At the r2SCAN+rVV10 with HSE06 band edges level, Ge-site Ag (Ag(Ge)) in ordered GeSe₀.₇₅S₀.₂₅ (P1̄, No. 2) (ordered alloy, host site 2i (neighbors: 1 × S, 2 × Se, ⟨d⟩ = 2.53 Å)) (remark: a further charge may be stable; this method missed its lab check) shows a highest stable charge of 0.00 e.

According to r2SCAN-D4/SMD//B3LYP-D4, Ge-Si bond breaking by H2O, with assistance from NH₃, in the water-solvated Ge(OH)₃-SiH₃ cluster model of SiGe (3 extra explicit H2O, [etchant] = 1 M, associative pathway) (remark: this method missed its lab check) has a Gibbs energy of the reactant complex relative to the separated reactants (25 °C) of 12.1 kJ/mol, a Gibbs energy of the first transition state relative to the separated reactants (Ge-O forms and H transfer, 25 °C) of 30.5 kJ/mol, a Gibbs energy of the first intermediate relative to the separated reactants (adduct, 25 °C) of 30.6 kJ/mol, a Gibbs energy of the second transition state relative to the separated reactants (Ge-Si breaks, 25 °C) of 112.9 kJ/mol, a Gibbs energy of the second intermediate relative to the separated reactants (with the bond broken and a new group on the center, 25 °C) of 103.1 kJ/mol and a Gibbs energy of the third transition state relative to the separated reactants (H transfer, 25 °C) of 99.2 kJ/mol.

According to optB88-vdW on rev-vdW-DF2 geometries, an ordered monolayer of the amine C4H11N (R-NH2 → RNH2*, R = butyl) on bare Ag(111) (4.63 molecules per nm², 1 per cell) (remark: not checked against measurements) has a reaction energy per molecule (from the uncoated surface and the gas, negative if favourable) of -0.86 eV.

At the PBEsol on HSE06 geometries level, a pair made of Si-site Ge and Si-site vanadium in 4H-SiC (4H polytype, charge 0, spin 1/2, on the hexagonal site of Si and the quasi-cubic site of Si, about Cs symmetry, nucleus: Si with 4 C at 1.86 to 1.89 Å, 3.13 Å from the atom with the most spin, mean of 2 alike) shows a net spin on the atom (in its Voronoi cell) of 0.011 electrons.

According to r2SCAN on HSE06 geometries, the Cl-Cl pair (Cl(O)–Cl(O)) in alpha-Al₂O₃ (R3̄c, No. 167) (charge +1, spin 1/2, about C1 symmetry, nucleus: O with 4 Al at 1.84 to 1.97 Å, 2.63 Å from the atom with the most spin) (remark: this charge is never the stable one; in a test radical the isotropic part was over 25% off the all-electron value) has an isotropic ¹⁷O hyperfine coupling a of -126 MHz and an axial ¹⁷O hyperfine coupling b (A∥ = a + 2b) of -11.6 MHz.

According to HSE06 ΔSCF on r2SCAN+rVV10 geometries, an O atom (in C9H21O3Ti; bonded to C and Ti; one of 3 alike) of the adsorbed product of the step Si-H* + Ti(OiPr)4 → Si-Ti(OiPr)3* + iPrOH on Si₀.₅Ge₀.₅(100)-2×1 with 1 ML of H (one on every dimer atom) (areal coverage of 0.82 per square nanometer) (remark: not checked against measurements; one random arrangement of the alloy; the product may have lower forms) has a core-level O 1s binding-energy shift (relative to O bonded to C and Ti in gaseous Ti(OiPr)4) of -0.30 eV.

At the PBEsol ΔSCF on r2SCAN+rVV10 geometries level, a C atom (in CH3O; bonded to 3 H and O) of the adsorbed product of the step MeOH → OMe* + H* (MeOH dissociates at a bond to H) on Ru(0001)-p(2×2)-O (θ = 1/4, hcp sites) (areal coverage of 0.99 per square nanometer) (remark: not checked against measurements; the product may have lower forms) shows a core-level C 1s binding-energy shift (relative to C bonded to 3 H and O in gaseous MeOH, after adding the adsorbate-free surface's work function) of -1.44 eV.

According to harmonic transition-state theory on r2SCAN+rVV10//rev-vdW-DF2, H atom transfer from adsorbed CH₂C(O)CHCCH to the Al-terminated NiAl(100) surface, leaving CH₂C(O)CHCC* (remark: the same calculation in rev-vdW-DF2 missed its lab check on barriers) has a log10 of the forward rate constant in s⁻¹ (200 °C) of 0.4, a log10 of the forward rate constant in s⁻¹ (300 °C) of 2.7, a log10 of the forward rate constant in s⁻¹ (400 °C) of 4.3 and a log10 of the backward rate constant in s⁻¹ (300 °C, per site at unit coverages) of 4.7.

According to PBEsol on HSE06 geometries, Hf-site vanadium in monoclinic HfO₂ (P2₁/c, No. 14) (-2 charge state, S = 3/2, symmetry close to C1) has a net spin on all the Hf atoms of 0.15 electrons, a net spin on all the O atoms of 0.32 electrons and a net spin on all the V atoms of 2.53 electrons.

According to ωB97M-V//ωB97X-D3(BJ), the gas-phase reaction WBr₅ + N₂H₄ → W(NH₂NH)Br₄ + HBr has a Eckart tunneling factor at the highest transition state (100 °C) of 1, a Eckart tunneling factor at the highest transition state (200 °C) of 1, a Eckart tunneling factor at the highest transition state (300 °C) of 1 and a Eckart tunneling factor at the highest transition state (400 °C) of 1.

At the DD-PBE0 on HSE06 geometries level, the Li-Sc pair (Li(Al)–Sc(Al)) in AlN (charge 0, spin 1, about Cs symmetry, nucleus: Sc with 5 N at 2.02 to 2.88 Å, part of the defect, 4.42 Å from the atom with the most spin) (remark: transition-metal guests' couplings missed their lab check) shows an isotropic ⁴⁵Sc hyperfine coupling a of 1.52 MHz and an axial ⁴⁵Sc hyperfine coupling b (A∥ = a + 2b) of 1.91 MHz.

According to r2SCAN ΔSCF on HSE06 geometries, a Si atom (bonded to 3 O at 1.61 to 1.63 Å and 1 Si at 2.32 Å; bonded to the added O; 1.3 Å into the amorphous SiO2 from the interface) at a Si dangling bond (backed by two O and one Si) with added OH (charge 0; 1.6 Å into the amorphous SiO2 from the interface) in a stack of SiO₂ on (110) silicon (remark: atoms' shifts narrowly missed their lab check; one small model of the interface; the frozen core made Si's shifts 12% too large in test molecules; includes this model's interface dipole) has a core-level Si 2p binding-energy shift (relative to the mean line inside the Si without the defect) of 2.39 eV.